[PBEsol ΔSCF on r2SCAN geometries] beta-Si3N4 [P63/m], B on Si's site next to Ti on Si's site, charge -1, atom: N with 1 B at 1.56 Å, 1 Si at 1.70 Å and 1 Ti at 1.85 Å, 1.6 Å from the defect (remark: such values missed their lab check): ΔE_B(N 1s) relative to the same site in the perfect lattice = -1.43 eV, N 1s binding energy minus its site-averaged value in the defect-free lattice = -1.71 eV
[r2SCAN meta-GGA] B2 RuAl [No. 221], phosphorus dopant on a ruthenium site (remark: not checked against measurements): V_rel = 1.9 Å3, slope of the defect formation energy versus biaxial strain in the (001) plane (tensile positive) = -28 meV/%, dE_f/dε (uniaxial stress ∥ [100], tensile ε > 0) = -10 meV/%
[rev-vdW-DF2] OC(O)CHCO adsorbed on Rh(100) (remark: this method missed its lab check): ΔE_form with H₂O, CH₄ and H₂ gases as the energy reference = 3.51 eV
[ωB97M-V/SMD//B3LYP-D4] aqueous cleavage of the Si-O bond of Si(OSi(OH)3)2(OH)-OSi(OH)3 (a cluster model of SiO2) by H3PO4, 3 additional explicit water molecules, 1 M etchant, associative mechanism (remark: this method missed its lab check; the change with temperature is unreliable): Gibbs free energy barrier at 80 °C (largest rise from the reactants or any preceding minimum) = 81.1 kJ/mol, log10 of the pseudo-first-order Eyring rate constant per bond in s⁻¹ at 80 °C and 1 mol/L etchant = 0.9, Gibbs free energy barrier at 160 °C (largest rise from the reactants or any preceding minimum) = 102.7 kJ/mol, log10 of the pseudo-first-order Eyring rate constant per bond in s⁻¹ at 160 °C and 1 mol/L etchant = 0.6
[RPBE//rev-vdW-DF2] reaction Al(hfac)I2* → Al(hfac)I* + I* on Al/Cu-terminated θ-CuAl2(101), hfac: hexafluoroacetylacetonate: transition-state energy referenced to the vapor-phase reactant = 0.17 eV
[r2SCAN molecular dynamics] GaN(0001) at an Cl coverage of 3/4 relative to the outermost Ga atoms, one impact of a neutral 25 eV Ar atom, target at 0 K, bombarded at normal incidence, line of incidence 1.42 Å from Cl (1.8 Å above the surface) and 0.16 Å from Ga (0.1 Å deep), depth zero at the highest host atom, negative on the vacuum side (remark: one trajectory, not a mean): depth coordinate of the projectile at time 1.2 fs = -5.22 Å, depth coordinate of the projectile at time 7.1 fs = -4.57 Å, depth coordinate of the projectile at time 13 fs = -3.92 Å, depth coordinate of the projectile at time 19.2 fs = -3.28 Å, depth coordinate of the projectile at time 26.1 fs = -2.65 Å, depth coordinate of the projectile at time 34 fs = -2.05 Å
[RPBE//r2SCAN+rVV10] fluorinated α-Al2O3(0001), with 5.1 terminal F and 5.1 bridging F per nm², etch step *AlF + *O + HF(g) → *AlF-F + *O-H (HF splitting its H-F bond), at a site with one Al that starts bonded to O at 1.78, O at 1.80, O at 1.88, O at 1.92, O at 1.97 and F at 1.89 Å, 1.37 nm² cell (remark: not checked against measurements; an adsorbed atom ends beneath the surface; other bonds change too): reaction energy ΔE at the best site identified (product minus isolated reactants) = 1.26 eV
[rev-vdW-DF2//r2SCAN+rVV10] fluorinated wurtzite-phase ZnO(101̄0) in a rearranged configuration carrying F, with O atoms replaced at an areal density of 1.5 nm⁻², each by 2 F, reaction O(surface) + 2 HF(g) → 2 F(surface) + H2O(g), 1.34 nm² surface cell (remark: not checked against measurements; a rebuilt layer, which a real surface needn't reach): integral reaction energy at this coverage, averaged from zero coverage = -0.55 eV, ΔE_r averaged over the coverage interval starting at 0.7 nm⁻² and ending at this coverage = -0.49 eV
[r2SCAN meta-GGA] Ni₃Si [No. 221], L1_2 structure, uniaxial tension along [100], all other stress components relaxed (remark: run without spin, though a magnetic state lies lower at the highest stress; past the first instability in r2SCAN): ε_trans (⊥ load, ⊥ [010]) at ε_axial = +20% = -4.0 %, ε_trans (⊥ load, ⊥ [010]) at ε_axial = +22.5% = -4.3 %, ε_trans (⊥ load, ⊥ [010]) at ε_axial = +25% = -4.6 %, ε_trans (⊥ load, ⊥ [010]) at ε_axial = +27.5% = -4.9 %, ε_trans (⊥ load, ⊥ [010]) at ε_axial = +30% = -5.1 %, ε_trans (⊥ load, ⊥ [010]) at ε_axial = +32.5% = -5.4 %
[r2SCAN meta-GGA] TaC [No. 225], sulfur interstitial defect, lowest-energy site, kick-out configuration: S on C site with the C atom ejected, S coordinated by 1 C and 6 Ta, host C off lattice sites (remark: rough, from a coarse k-mesh): V_rel = 20.7 Å3
[PBEsol ΔSCF on r2SCAN+rVV10 geometries] bare Ge(100) slab with p(2×2) dimer buckling, C atom (in C4H10Al; bonded to 3 H and C; one of 2 alike) of reacted AlEt3 (split into C4H10Al (on Ge) and C2H5 (on Ge)), 0.78 nm⁻² coverage (remark: its lab check passed, but had no case like this; other products may be lower): C 1s binding energy (referenced to the vacuum level of the adsorbate-free surface, calibrated to one measured line) = 289.28 eV
[RPBE at r2SCAN's lattice] 2H-AlN, silicon dopant on an aluminum site complexed with a zirconium dopant on an aluminum site, charge state +1, C1 symmetry: average Si–N bond length over 4 bonds to the defect Si = 1.769 Å
[PBE0-D3(BJ)//ωB97X-D3(BJ)] the gas-phase reaction Ru(C2H5)Cp(CO)2 + Si(CH3)(OSiH3)3 → Ru(CH3)Cp(CO)2 + Si(OSiH3)3(CH2CH3), second reactant: a molecular model of a methyl; surface modeled: a low-k organosilicate (remark: not checked against measurements; part of the path wasn't followed, so the barrier may be higher): activation enthalpy at 298 K relative to the separated reactants on the singlet surface = 269.8 kJ/mol
[HSE06 on r2SCAN geometries] a-InGaO (In:Ga = 1:2), O atom (bonded to 1 In and 2 Ga; 2.93 Å from the defect) at an O vacancy with one H 3.4 Å away (charge +1; as H on metal; the missing O was bonded to 1 In and 3 Ga; the metals nearest to the vacant site are Ga at 1.8 Å, Ga at 2.0 Å, Ga at 2.2 Å, In at 2.7 Å and Ga at 3.3 Å) (remark: such values missed their lab check; a learned potential made the glass): ¹⁷O quadrupolar coupling constant C_Q = 4.66 MHz
[HISS] zinc-blende GaP [No. 216], gallium self-interstitial, total spin moment of 0 μB in the +3 charge state and 1 μB in the +2 charge state (remark: such values missed their lab check): E_rel (q = +3, from the q = +2 geometry) = 0.16 eV, S_HR in charge state +3, from the geometry of charge state +2 = 5.0, 1D effective phonon energy ħΩ, charge +3, +3/+2 CCD = 30 meV, E_rel (q = +2, from the q = +3 geometry) = 0.16 eV, S_HR in charge state +2, from the geometry of charge state +3 = 4.7, 1D effective phonon energy ħΩ, charge +2, +3/+2 CCD = 31 meV
[r2SCAN meta-GGA] monoclinic ZrO₂, calcium dopant on a zirconium site complexed with a silicon dopant on a zirconium site, charge state -2: Bader charge on a single O atom at 1.3 Å from the defect centre = -1.49 e, Bader charge on a single O atom at 1.4 Å from the defect centre = -1.49 e, Bader charge on a single O atom at 2.4 Å from the defect centre = -1.50 e, Bader charge on a single O atom at 2.6 Å from the defect centre = -1.35 e, Bader charge on a single O atom at 2.7 Å from the defect centre = -1.30 e, q_Bader(O) for one atom 3.0 Å from the defect center (lower of 2 distinct values at this distance) = -1.52 e
[PBEsol on rescaled r2SCAN geometries] Mo [Im-3m], Ta-C pair (Ta on Mo's site and interstitial C), 108-site supercell, 2.22 Å apart, sharing 4 host neighbours, C beside 5 Mo (remark: not checked against measurements): E_b (positive if bound) = 0.141 eV
[RPBE] Co/Ni(2 ML)/Cu(100) (single adatom, pseudomorphic film) (remark: the same calculation in r2SCAN+rVV10 missed its lab check on metal adatoms; the added element's arrangement is assumed): adatom adsorption energy, E_ads = E(slab+atom) − E(slab) − E(atom) = -3.585 eV
[r2SCAN+rVV10] single Cr adatom on bare CoSi2(111), ending in a Si-Co-Si trilayer (remark: functionals disagree on its spin): nearest-neighbor Si distance at the lowest-energy site = 2.46 Å, perpendicular height over the clean surface's highest atom, in the most favorable site = 0.96 Å, q_Bader at the most stable adsorption site = 0.76 e, magnitude of the adatom's Hirshfeld magnetic moment (spin only) at the lowest-energy site = 3.59 μB
[ωB97M-V/SMD//B3LYP-D4] OH⁻ attack, with N(CH₃)₄⁺, on the Si-Si bond of Si(OH)F-Si in water, at an edge site of a ten-atom Si cluster capped with H that models a Si(100) surface, 3 more waters included explicitly, 1 mol dm⁻³ etchant with its components already associated, proceeds associatively (remark: this method missed its lab check): Gibbs free energy barrier at 25 °C (largest rise from the reactants or any preceding minimum) = 55.9 kJ/mol, log10 of the Eyring rate constant per bond (s⁻¹) at 25 °C and 1 M preassociated etchant = 3.0
[DFT (PBEsol)] Cu(111)/Si-terminated 3C-SiC(111) coincidence interface containing Re, solute coverage 1 atom per 0.72 nm², 13:9 coincidence cell, 13.9° rotation, SiC strained -1.4% and -1.4% (remark: not checked against measurements; an idealized interface, with no sites tried inside the SiC): lowest segregation energy, referenced to a substitutional site in bulk Cu (negative values favour segregation) = -1.11 eV
[ωB97M-V//r2SCAN+rVV10] amorphous Ta₂O₅ surface bearing 4.7 OH groups per nm², reaction O-H* + O-Ta(NtBu)(NEt2)2* → (O)2Ta(NtBu)(NEt2)* + HNEt2 (later ligand exchange; following O-H* + Ta(NtBu)(NEt2)3 → O-Ta(NtBu)(NEt2)2* + HNEt2; the grafted Ta is bonded to one O of the surface), 1.27 nm² surface cell (remark: not checked against measurements; may be largely strain; one patch of a glass that a learned potential made; other bonds change too; the starting surface has a lower form): overall reaction energy, products separated = 0.39 eV, pre-desorption reaction energy (to adsorbed products) = -0.34 eV, desorption energy of the gaseous product = 0.73 eV
[r2SCAN meta-GGA] IrSi [Pnma], MnP-type structure, axes b < a < c, in shear on (001) along [010], other stresses relaxed: τ_true at shear strain γ = 1.4% = 1.85 GPa, τ_true at shear strain γ = 3.5% = 4.62 GPa, τ_true at shear strain γ = 7% = 9.09 GPa, τ_true at shear strain γ = 10.5% = 13.2 GPa, τ_true at shear strain γ = 12.2% = 14.7 GPa, τ_true at shear strain γ = 13% = 14.8 GPa
[RPBE] Re3 cluster adsorbed on clean ZrN(100), lowest-lying isomer found, unreacted with the support (remark: the same calculation in r2SCAN+rVV10 missed its lab check): binding energy per atom relative to isolated adatoms (positive = bound) = 1.05 eV, energy to remove one atom from the cluster as an isolated adatom = 1.69 eV, energy per atom relative to the bulk metal = 2.59 eV, binding energy per atom relative to free atoms (positive = bound) = 4.46 eV